Calculated properties

At the r²SCAN+rVV10 level, Ce-doped monoclinic ZrO2 (P21/c) with 9.38% of cation sites substituted (no applied stress, one SQS realization with cell contents Zr29Ce3O64) (remark: not checked against measurements) shows a Hill average of the bulk modulus, KH of 147 GPa and a VRH shear modulus of 82 GPa. At the r²SCAN+rVV10 level, (Y, P)-codoped t-Hf0.5Zr0.5O2 (P42/nmc) with dopants on 9.38% and 9.38% of cation sites, respectively (no applied stress, one SQS realization with cell contents Hf13Zr13Y3P3O64) (remark: not checked against measurements; the tetragonal cell is distorted, and is tetragonal only on average) shows a Hill average of the bulk modulus, KH of 183 GPa and a VRH shear modulus of 30 GPa. At the HSE level, Sn-doped polar orthorhombic (Pca2_1) HfO2 with Sn on 3.12% of the cation sites and uncompensated vacancies on 1.56% of the O sites (no applied stress, one SQS realization with cell contents Hf31SnO63) (remark: not checked against measurements) shows a Hill average of the bulk modulus, KH of 205 GPa and a VRH shear modulus of 111 GPa. According to DFT-LDA, Zr-doped Pca21 HfO2, 25% of cation sites, with (100)-layered dopants occupying adjacent cation planes in sequence (fully relaxed Hf24Zr8O64 supercell) (remark: not checked against measurements) has a Hill average of the bulk modulus, KH of 236 GPa and a VRH shear modulus of 118 GPa.